DFT results

Q: What does GGA-PBE give for hexagonal TmCr5In in P63/mmc?
A: The lattice constant a is 5.030 Å and the lattice constant c is 19.96 Å.

Q: What does GGA-PBE give for Sc4Fe2InAl in Pmmm (+2.4% biaxial strain in the (010) plane)?
A: The lattice constant a is 3.294 Å, the lattice constant b is 6.337 Å, the lattice constant c is 7.170 Å, the density is 4.808 g/cm³, the mean distance to the nearest neighbour is 2.816 Å and the shortest distance from Fe to its first shell of neighbours is 2.718 Å.

Task: estimate the GGA-PBEsol result for tetragonal GeSiO4 in I41md.
Answer: lattice constant a 6.096 Å, lattice constant c 5.576 Å, density 5.280 g/cm³, mean distance to the nearest neighbour 1.791 Å, shortest distance from Si to its first shell of neighbours 1.767 Å and longest distance from Si to its first shell of neighbours 1.861 Å

Task: estimate the GGA-PBE result for tetragonal TiNbC2 in P4/mmm.
Answer: lattice constant a 3.127 Å, lattice constant c 4.399 Å, density 6.360 g/cm³ and mean distance to the nearest neighbour 2.200 Å

Task: estimate the GGA-PBEsol result for Si2CO6 in C2.
Answer: lattice constant a 7.567 Å, lattice constant b 4.844 Å, lattice constant c 5.090 Å, density 2.923 g/cm³, mean distance to the nearest neighbour 1.488 Å and β of the conventional cell 91.15 °

Q: What does GGA-PBE give for cubic V4Ni2B in Fd-3m?
A: The lattice constant a is 11.02 Å.

Q: What does GGA-PBE give for Cd4S3Te in Amm2 (+2% biaxial strain in the (010) plane)?
A: The lattice constant a is 4.405 Å, the lattice constant b is 8.495 Å, the lattice constant c is 12.44 Å, the density is 4.805 g/cm³, the mean distance to the nearest neighbour is 2.621 Å and the shortest distance from S to its first shell of neighbours is 2.565 Å.

Task: estimate the r²SCAN result for tetragonal Y2ScInN4 in I-4m2.
Answer: lattice constant a 4.775 Å, lattice constant c 9.427 Å, density 6.081 g/cm³ and mean distance to the nearest neighbour 2.326 Å

Q: What does PBE+U give for Ba3MnGaO6 in R-3c?
A: The lattice constant a is 10.28 Å and the lattice constant c is 11.22 Å.

Q: What does PBE+D3(BJ) give for monoclinic SbB7N8 in Cm (+0.75% uniaxial strain along [010])?
A: The lattice constant a is 16.53 Å, the lattice constant b is 2.578 Å, the lattice constant c is 8.729 Å, the density is 2.814 g/cm³, the mean distance to the nearest neighbour is 1.489 Å and the shortest distance from B to its first shell of neighbours is 1.429 Å.

Q: What does r²SCAN give for monoclinic Na2H8AsPO10 in Pm (at 3 GPa)?
A: The lattice constant a is 5.133 Å, the lattice constant b is 6.901 Å, the lattice constant c is 5.682 Å, the density is 2.642 g/cm³, the mean distance to the nearest neighbour is 1.268 Å and the shortest distance from O to its first shell of neighbours is 0.979 Å.

Task: estimate the r²SCAN result for tetragonal MgSr2TeO6 in P4/mmm (at 4 GPa).
Answer: lattice constant a 3.925 Å, lattice constant c 8.132 Å, density 5.610 g/cm³, mean distance to the nearest neighbour 2.041 Å, shortest distance from Mg to its first shell of neighbours 1.962 Å and longest distance from Mg to its first shell of neighbours 1.962 Å

Q: What does GGA-PBE give for rhombohedral ScGaN2 in R-3m (+0.5% biaxial strain in the (10-10) plane)?
A: The lattice constant a is 3.137 Å, the lattice constant c is 15.03 Å, the density is 5.529 g/cm³, the mean distance to the nearest neighbour is 2.174 Å, the shortest distance from N to its first shell of neighbours is 2.158 Å and the longest distance from N to its first shell of neighbours is 2.234 Å.

Q: What does GGA-PBEsol give for NaLaHf2O6 in I-42m?
A: The lattice constant a is 5.632 Å, the lattice constant c is 8.236 Å, the density is 7.815 g/cm³, the mean distance to the nearest neighbour is 2.155 Å, the shortest distance from O to its first shell of neighbours is 2.059 Å and the longest distance from O to its first shell of neighbours is 2.063 Å.

Task: estimate the r²SCAN result for monoclinic SnSiO4 in P21 (+2.4% uniaxial strain along [100]).
Answer: lattice constant a 5.450 Å, lattice constant b 4.241 Å, lattice constant c 7.689 Å, density 3.940 g/cm³, mean distance to the nearest neighbour 1.736 Å and shortest distance from Si to its first shell of neighbours 1.613 Å

Q: What does GGA-PBE give for monoclinic CdMn2ZnSe4 in Pm?
A: The lattice constant a is 7.178 Å, the lattice constant b is 4.178 Å, the lattice constant c is 7.243 Å, the density is 4.891 g/cm³, the mean distance to the nearest neighbour is 2.517 Å and the β of the conventional cell is 109.4 °.

Q: What does GGA-PBE give for cubic HfTi4Fe24 in I-43m?
A: The lattice constant a is 8.936 Å.

Q: What does GGA-PBEsol give for Na2Mn2AsSb in P4mm (-1.5% biaxial strain in the (001) plane)?
A: The lattice constant a is 4.100 Å, the lattice constant c is 7.325 Å, the density is 4.754 g/cm³, the mean distance to the nearest neighbour is 2.716 Å, the shortest distance from As to its first shell of neighbours is 2.492 Å and the longest distance from As to its first shell of neighbours is 2.492 Å.

Q: What does GGA-PBEsol give for hexagonal VMnFe4 in P-6m2 (+1.5% biaxial strain in the (0001) plane) (remark: doubtful)?
A: The lattice constant a is 4.666 Å, the lattice constant c is 7.398 Å, the density is 7.838 g/cm³, the mean distance to the nearest neighbour is 2.394 Å, the shortest distance from V to its first shell of neighbours is 2.646 Å and the longest distance from V to its first shell of neighbours is 2.838 Å.

Task: estimate the GGA-PBE result for SnSi4Ge5 in I-4m2.
Answer: lattice constant a 4.039 Å, lattice constant c 28.61 Å, density 4.228 g/cm³, mean distance to the nearest neighbour 2.457 Å, shortest distance from Sn to its first shell of neighbours 2.615 Å and longest distance from Sn to its first shell of neighbours 2.615 Å

Task: estimate the r²SCAN result for MgZnS2 in Cm (-1.2% biaxial strain in the (001) plane).
Answer: lattice constant a 6.697 Å, lattice constant b 11.60 Å, lattice constant c 6.410 Å, density 3.078 g/cm³, mean distance to the nearest neighbour 2.352 Å and shortest distance from Zn to its first shell of neighbours 2.318 Å

Q: What does GGA-PBE give for Hf3V2Ru2In4 in Pbam?
A: The lattice constant a is 7.484 Å, the lattice constant b is 17.22 Å and the lattice constant c is 3.213 Å.

Q: What does rev-vdW-DF2 give for trigonal TiSnSe4 in P-3m1?
A: The lattice constant a is 3.710 Å, the lattice constant c is 12.09 Å, the density is 5.557 g/cm³ and the mean distance to the nearest neighbour is 2.651 Å.

Q: What does PBE+U give for tetragonal Gd2PtAl12 in P4/nbm?
A: The lattice constant a is 5.990 Å and the lattice constant c is 16.27 Å.